Computed values

| Formula | Space group | Case | Functional | Remark | Result |
|---|---|---|---|---|---|
| TiWO5 | Amm2 | -2.4% biaxial strain in the (001) plane | DFT-PBEsol | doubtful | energy relative to the unstrained cell 25.47 meV/atom |
| In5Ga2PAs6 | R3m | biaxial ε_∥ = -1.5%, (0001) plane | SevenNet-0 (machine-learned potential) | - | energy relative to the unstrained cell 3.623 meV/atom; mean in-plane stress, positive in tension -1.428 GPa |
| NiZnGa4 | C2/m | biaxial ε_∥ = -0.75%, (001) plane | MACE-MPA-0 (machine-learned potential) | - | energy relative to the unstrained cell 0.680 meV/atom; mean in-plane stress, positive in tension -0.854 GPa |
| Pd6GeBi | R-3m | biaxial ε_∥ = +1.5%, (0001) plane | MACE-MPA-0 (machine-learned potential) | - | energy relative to the unstrained cell 4.642 meV/atom; mean in-plane stress, positive in tension 2.934 GPa |
| In2GaAl3P6 | P-4m2 | -1% biaxial strain in the (110) plane | PET-OMat-S (machine-learned potential) | - | energy relative to the unstrained cell 1.554 meV/atom; mean in-plane stress, positive in tension -1.128 GPa |
| FeCo7 | Cmm2 | -1% uniaxial strain parallel to [010] | EAM (force field) | - | energy relative to the unstrained cell 1.008 meV/atom; uniaxial stress, positive in tension -2.896 GPa |
| Cu6Al5 | C2/c | biaxial ε_∥ = +3%, (001) plane | EAM (force field) | - | energy relative to the unstrained cell 10.90 meV/atom; mean in-plane stress, positive in tension 4.197 GPa |
| InGaTeSe | P2/m | +1.6% uniaxial strain parallel to [001] | PET-MAD-S 1.6 (machine-learned potential) | - | energy relative to the unstrained cell 0.899 meV/atom; uniaxial stress, positive in tension 0.695 GPa |
| GaAlSb2 | R3m | -1.5% uniaxial strain parallel to [0001] | SevenNet-l3i5 (machine-learned potential) | - | energy relative to the unstrained cell 1.134 meV/atom; uniaxial stress, positive in tension -0.801 GPa |
| RuPt | P-6m2 | biaxial ε_∥ = -3%, (11-20) plane | PET-OMat-S (machine-learned potential) | - | energy relative to the unstrained cell 30.06 meV/atom; mean in-plane stress, positive in tension -10.60 GPa |
| YSc2InN4 | P2/m | biaxial ε_∥ = +1.5%, (001) plane | MACE-MPA-0 (machine-learned potential) | - | energy relative to the unstrained cell 7.020 meV/atom; mean in-plane stress, positive in tension 5.750 GPa |
| CuGaSe2 | P4/mmm | -1.5% uniaxial strain along [001] | PET-MAD-S 1.6 (machine-learned potential) | - | energy relative to the unstrained cell 1.370 meV/atom; uniaxial stress, positive in tension -1.645 GPa |
| Pb4S3Se | R-3m | under +3% shear between [1-100] and [0001] | PET-OMAD-S (machine-learned potential) | - | energy relative to the unstrained cell 3.226 meV/atom; shear stress 1.289 GPa |
| CdHgZn2S4 | P3m1 | biaxial ε_∥ = -1.2%, (0001) plane | SevenNet-0 (machine-learned potential) | - | energy relative to the unstrained cell 2.081 meV/atom; mean in-plane stress, positive in tension -1.216 GPa |
| Cd2SSe | R3m | biaxial ε_∥ = +0.5%, (0001) plane | SevenNet-l3i5 (machine-learned potential) | - | energy relative to the unstrained cell 0.351 meV/atom; mean in-plane stress, positive in tension 0.401 GPa |
| HfZr2TiSi4 | Pm | +2% uniaxial strain parallel to [001] | PET-OMat-S (machine-learned potential) | - | energy relative to the unstrained cell 5.319 meV/atom; uniaxial stress, positive in tension 4.944 GPa |